Calculated properties

Within GGA-PBEsol, the band of the O-H stretch of OH bonded to Si (mixed with the O-H stretch of weakly hydrogen-bonded OH bonded to Si; one mode per cell) at the reacting site after the step O-SiMe3* + AlMe3 → O-AlMe2* + SiMe4 (earlier: SiMe3(NMe2) binds at O-H and loses NMe2 as HNMe2) on α-cristobalite SiO2(101) with a single-silanol density of 4.9 nm⁻² (1.6 nm² surface cell) (remark: the product may have lower forms) is found to have an average length of the stretching bonds of 0.976 Å.
A complex of the H interstitial and a Cl dopant on a C site in 4H-SiC (h configuration on the C sublattice, M(q = +1) = 1 μ_B, M(q = 0) = 0 μ_B, with the q = +1 state metastable) was studied in HISS (remark: such values missed their lab check), where its vertical emission energy for radiative capture of an electron by the defect in charge state +1 equals 0.31 eV, its E_opt (vertical), electron photoionization to the conduction band from charge 0 equals 1.31 eV, its vertical transition energy for radiative hole capture, initial charge state 0 equals 2.38 eV and its vertical optical ionization energy, hole to the valence band, initial charge state +1 equals 3.37 eV.
H transfer to the surface (Si2H6* → SiH3SiH2* + H*) on the Si-terminated Mo3Si(110) slab with a preadsorbed I layer of 5.9 atoms nm⁻² (supercell area of 1.35 nm²) was studied in r2SCAN+rVV10//rev-vdW-DF2 (remark: the same calculation in rev-vdW-DF2 missed its lab check on clean surfaces' barriers; it may split as it lands; getting through the layer probably has a higher barrier), where its intrinsic activation energy of the surface step, from the adsorbed reactant equals 0.40 eV.
An In atom (bonded to 6 O and 1 H; to 6 O without the defect; 1.92 Å from the defect) at interstitial H (charge -1; as H on metal; nearest metals Zn at 1.8 Å, In at 1.9 Å, In at 2.9 Å, In at 3.3 Å and In at 3.4 Å) in amorphous indium gallium zinc oxide with an atomic ratio of In:Ga:Zn = 10:1:1 was studied in r²SCAN (remark: such values missed their lab check, which had only other elements; a learned potential made the glass; the structure isn't a minimum in HSE06; usually not the lowest form at this charge), where its C_Q(¹¹⁵In) equals 176 MHz and its η (EFG) equals 0.83.
Within rev-vdW-DF2, the reaction Pt(CO)* → Pt* + CO* on Si-terminated PtSi(011) (axes b < a < c) precovered with 12.7 Pt per nm² (supercell area of 1.58 nm²) (remark: the layer has a lower arrangement that the search missed; the barrier may be too high, as the path starts above the reactants' lowest state; the surface itself rearranges; counts from the reactant's rearranged layer; the top may be too high, as its layer is in a higher form than the reactant's; the layer is metastable) is found to have a Pt-C bond length in the transition state (breaking bond) of 2.67 Å, a ν‡ (magnitude of the imaginary frequency, fixed slab) of 66 cm^-1, a net charge on the adsorbate at the saddle point (Bader partitioning) of -0.67 e and a zero-point energy correction to the forward activation energy of -0.02 eV.
A C atom (in C9H17HfN2; bonded to 3 H and N; C-N 1.41 Å) of reacted HfCp(NMe2)3 (split into C9H17HfN2 (on O) and C2H6N (on Sn)) on pristine (110) facet of rutile-type SnO2 (coverage = 0.78/nm2) was studied in HSE06 ΔSCF on r2SCAN+rVV10 geometries (remark: its lab check passed, but had no case like this; other products may be lower), where its EB(C 1s) (adsorbate-free surface E_vac = 0, calibrated to one experimental line) equals 292.01 eV.
Within ωB97M-V//ωB97X-D3(BJ), the gas-phase protolysis Si(CH3)4 + CH3C(O)OH → Si(CH3)3(OC(CH3)(O)) + CH4 is found to have an Eckart tunneling coefficient of the highest-lying transition state at 100 °C of 2.7, an Eckart tunneling coefficient of the highest-lying transition state at 200 °C of 1.8, an Eckart tunneling coefficient of the highest-lying transition state at 300 °C of 1.5 and an Eckart tunneling coefficient of the highest-lying transition state at 400 °C of 1.3.
Intact adsorbed Ta(NMe2)5 on clean m-HfO2(-111) (coverage = 0.76/nm2) was studied in r2SCAN on r2SCAN+rVV10 geometries (remark: partly dissociated, with a bond stretched by over 18%), where its adsorbate-induced VL shift vs. the surface before adsorption equals -1.01 eV.
Within optB88-vdW//rev-vdW-DF2, the reaction AlH(Me-amd)* → AlH* + Me-amd* on Al/Cu-terminated θ-CuAl2(101) (Me-amd: N,N'-dimethylacetamidinate) (remark: the same calculation in rev-vdW-DF2 missed its lab check) is found to have an intrinsic activation energy of the surface step, from the adsorbed reactant of 0.85 eV.
a dangling bond of N3≡Ga• type near the GaN(0001)/Al2SiO5 interface (0.9 Å into the GaN from interface 1, the Ga face, (0001), of GaN against Al2SiO5, total charge 0, reaction: among the atoms of Ga• + H2, a step that breaks H-H and forms Ga-H) was studied in r2SCAN+rVV10 (remark: one path at one site in one model; not checked against measurements), where its energy of the reaction-path starting point relative to the neutral dangling bond and H2 at infinite separation equals 0.92 eV.
Within RPBE, Zr at the coincidence interface of Mo(110) with β-Si3N4(0001) (one solute atom per 1.05 nm², matched at 15:2 surface cells, rotated by 19.5°, Si3N4 strained by 3.6% and 1.5%) (remark: not checked against measurements; an idealized interface, with no sites tried inside the Si3N4) is found to have a segregation energy at the most stable site, relative to a substitutional site in bulk Mo (negative = favorable segregation) of -1.47 eV.
Within DD-PBE0 on HSE06 geometries, a complex of a Sc dopant on a Hf site and a C dopant on an O site in ZrHfO4 in Pc (polar orthorhombic phase, Hf and Zr in alternate (001) planes, charge 0, spin 1/2, on the O site with 2 Hf and 1 Zr at a mean 2.11 Å, about C1 symmetry, nucleus: Zr with 6 O at 2.04 to 2.34 Å and 1 C at 2.36 Å, 2.36 Å from the atom with the most spin) (remark: this charge is never the stable one; the isotropic part lacks core polarization) is found to have an anisotropic component (A∥ − A_iso)/2 of the ⁹¹Zr hyperfine tensor of -8.90 MHz.
orthorhombic (oIII, Pca2_1) Hf0.5Zr0.5O2 with 1.56% of its oxygen sites left vacant without charge compensation (film orientation (001), biaxial strain +2%, one Hf16Zr16O63 SQS, switching path: uniform, polar ↔ spacer layer swap) was studied in HSE06 on r2SCAN+rVV10 geometries, where its computed bandgap energy (at the transition state) equals 2.2 eV.
A surface Ti atom (bonded to 5 N, and to Cl of the adsorbate; 0.1 Å below the adsorbate-free surface's top heavy atom; one of 3 alike) beside the adsorbed product of the step AlCl3 → AlCl2* + Cl* on bare, unpassivated (100) TiN (coverage = 0.86/nm2) was studied in r2SCAN ΔSCF on r2SCAN+rVV10 geometries (remark: its lab check passed, but had no case like this; the product may have lower forms), where its Ti 2p3/2 BE shift from the substrate signal equals 0.17 eV, its Ti 2p3/2 core-level shift excluding final-state screening, relative to the same line of the substrate equals 0.27 eV and its final-state relaxation term in BE(Ti 2p3/2) − BE(substrate Ti 2p3/2) equals -0.10 eV.
one extra H2O molecule (intact or dissociated into two OH groups) in amorphous In-Ga-Zn-O (In:Ga:Zn = 1:4:1) (averaged over sites lining voids, EF at EC, relative to water in the gas phase) was studied in HSE06 (relaxed in HSE06) (remark: a learned potential made the glass; not checked against measurements, and a related check on crystals missed; without dispersion), where its ΔHf, charge 0, as a pair of hydroxyls equals -0.47 eV and its formation energy, charge 0, as a whole molecule equals -0.17 eV.
Within HSE, a complex of an O dopant on an As site and a Ga-on-As antisite defect in GaAs (most stable configuration of each charge state) is found to have a relaxation volume ΔV_rel of the -1 charge state, Fermi energy at the valence band edge of -10.8 Å³, a relaxation volume of the defect with charge -1, electron chemical potential at the CBM of -29.7 Å³, a minimum dE_f/dε over defect orientations for biaxial tensile strain in the (001) plane, q = -1, EF at the VBM of 41 meV/%, a maximum dE_f/dε over defect orientations for biaxial tensile strain in the (001) plane, q = -1, EF at the VBM of 87 meV/%, a dE_f/dε for uniaxial stress ∥ [110] (ε > 0 in tension, q = -1, EF = E_VBM, min. over orientations) of -19 meV/% and a max. dE_f/dε over orientations (uniaxial stress ∥ [110], tensile ε > 0, q = -1, EF = E_VBM) of 62 meV/%.
One N2 molecule in vitreous La2Si2O7 was studied in rev-vdW-DF2 on r2SCAN+rVV10 geometries (remark: not checked against measurements; a learned potential made the glass; in some cells a lower path may be missing, or what the saddle joins is unconfirmed, or the top is approximate, as no saddle converged, or a lower site may be missing, or the barrier is only a lower bound for its path, or one of the path's saddles is unconfirmed, so the barrier may be too low), where its median migration energy Em of 5 model cells (deepest site to the peak of the lowest-barrier path across the glass) equals 1.90 eV.
Within harmonic transition-state theory on RPBE//rev-vdW-DF2, the reaction Ru(Cp)* + H* → Ru* + CpH* on Ru(10-15) (remark: an adsorbate's ring lies on the surface, and has nearly left its metal; the saddle is only one stage's, and another may be higher; the barrier may be far too high, as the path may not begin at the reactant's lowest pose; DFT didn't follow the whole path) is found to have a base-10 logarithm of the per-site forward rate constant in s⁻¹ at 200 °C and unit coverages of -3.8, a base-10 logarithm of the per-site forward rate constant in s⁻¹ at 300 °C and unit coverages of -0.9 and a base-10 logarithm of the per-site forward rate constant in s⁻¹ at 400 °C and unit coverages of 1.2.
An H atom (neighbours Zn at 1.69 Å (which has 3 O), Zn at 1.81 Å (3 O), Zn at 1.84 Å (3 O); nearest O at 2.67 and 2.75 Å) at an O vacancy holding one H (charge +1; as H on metal; the missing O was bonded to 1 In and 3 Zn; nearest metals Zn at 1.8 Å, Zn at 1.8 Å, Zn at 2.0 Å, In at 2.4 Å and Ga at 3.6 Å) in amorphous indium gallium zinc oxide with an atomic ratio of In:Ga:Zn = 1:1:4 was studied in LAK on r2SCAN geometries (remark: such values missed their lab check, which had only other elements; a learned potential made the glass; the sign means little, as η is near 1), where its ²H quadrupole coupling constant C_Q equals 0.044 MHz and its η (EFG) equals 1.
Within r²SCAN, Fe migration by the interstitial mechanism in θ-Al2O3 in C2/m (path: the lowest for long-range travel along one line, charge +1) (remark: the supercell may bias an open shell's anisotropy; not checked against measurements) is found to have a lowest principal value of the migration dipole tensor, P_saddle − ⟨P_ground⟩ with the ground state averaged over its orientations (positive when it dilates the lattice) of -4.7 eV, an intermediate principal value of the saddle-point elastic dipole tensor relative to the orientation-averaged ground state (positive = expansive) of 1.0 eV and a max. principal value of the migration dipole tensor, transition state minus orientational average of the ground state (> 0 for expansion) of 4.4 eV.
the vapor-phase ligand metathesis of HfHCl3 with AlH3 giving HfH2Cl2 and AlH2Cl was studied in ωB97X-D3(BJ), where its length of the reacting Hf–Cl bond in the first reactant equals 2.32 Å, its MBO of the reacting Hf–Cl bond in reactant 1 equals 1.16, its Hirshfeld charge q_Hf in reactant 1 equals 0.66 e, its separation between the Al and H atoms of the second reactant's reacting bond equals 1.59 Å, its Al–H Mayer bond order in the second reactant (reacting bond) equals 0.95 and its Hirshfeld charge on Al in the second reactant equals 0.49 e.
Within r2SCAN-D4/SMD//B3LYP-D4 with no outer waters, the aqueous conversion of [Cd(CH2N5)2(H2O)4] (distorted octahedral, singlet, ligand bound by 2 ring N) to [Cd(CH2N5)2(H2O)3] (trigonal bipyramidal, singlet, ligand bound by 2 ring N) (balanced by liquid water; ligand, in any protonation state: 5-aminotetrazolate) (remark: not checked against measurements) is found to have a standard-state Gibbs free energy change (25 °C) of 6.4 kJ/mol.
Within r²SCAN, an O atom (bonded to 4 In; 3.43 Å from the defect) at an O vacancy (charge +2; the missing O was bonded to 4 In; nearest metals In at 2.0 Å, In at 2.3 Å, In at 2.5 Å, In at 2.6 Å and In at 3.1 Å) in amorphous In-Ga-Zn oxide (In:Ga:Zn = 4:1:1) (remark: not checked against measurements; a learned potential made the glass; includes a lasting rearrangement of the glass; without the cell's charged background, about 0.2 eV higher per unit of positive charge; with the core hole its sign may differ) is found to have an O 1s binding energy shift without final-state effects, relative to the O average in the defect-free film of 0.33 eV and a change in the atom's initial-state O 1s binding energy on introducing the defect of 0.25 eV.
Within ωB97M-V/C-PCM//B3LYP-D4, OH⁻-induced Si-H bond rupture in the Si(CH3)3-H cluster of hydrogen-rich SiC or SiCO in water (1 M etchant, 3 more waters treated explicitly, associative channel) (remark: this method missed its lab check) is found to have a largest free energy barrier at 25 °C measured from the reactants or any preceding minimum of 86.8 kJ/mol and a log10 of the reaction rate per bond in 1/s from the Eyring equation at 25 °C with 1 M etchant of -2.4.